First-principles data

Calculations on ordered ZnS₀.₅Se₀.₅ (space group P4̄m2) (+1.2% strain applied along the [001] axis) with DFT (LDA) yield an average volume per atom of 20 Å³/atom.